* SnSi5C6 (space group Pmm2): HISS computed min. direct gap 2.243 eV, orientationally averaged effective hole mass (harmonic average) 0.549 m₀, arithmetic mean of the Voigt and Reuss shear moduli 188.6 GPa, VRH Young's modulus 443.3 GPa, Hill-averaged Poisson ratio 0.175, empirical Vickers hardness estimate 28.48 GPa
* AcSr2NaTe2Se2 (space group P2/m), under uniaxial strain of +1% in the [010] direction: HSE06 computed min. direct gap 2.097 eV
* Sr2LaBiO6 (space group R-3): LDA (VWN) computed min. direct gap 2.627 eV
* Mg2GeSiAs4 (space group I-4): LDA computed min. direct gap 0.993 eV
* Zn2CdMgBa2Se6 (space group C2/m), (010) biaxial strain, ε_∥ = +1.6%, ε_⊥ = 0: DD-RSH-CAM computed min. direct gap 3.271 eV
* In6NP4As (space group R3), +2% (0001) biaxial strain: HSE06 computed min. direct gap 0.344 eV
* Cd3ZnTe3S (space group Cm): r2SCAN computed min. direct gap 1.195 eV
* ZnCdS2 (space group P-4m2), under uniaxial strain of +0.8% in the [001] direction: LDA computed min. direct gap 1.152 eV
* BaSrAgBi (space group F-43m), +4.5% biaxial strain in the (111) plane, other dimensions held: GW (G₀W₀@r2SCAN) computed min. direct gap 0.647 eV
* Al2GaP2As (space group I-4m2): LDA computed min. direct gap 1.572 eV
* Al4SrBaS4Se4 (space group C222), under 4 GPa: GLLB-SC computed min. direct gap 5.801 eV
* Zn2Ba2OSe2F2 (space group I4/mmm): TASK computed min. direct gap 3.215 eV